DFT results

compound, symmetry, functional, volume [Å³/atom]
Hf2Ti3NbN6, Cm, r2SCAN, 10.5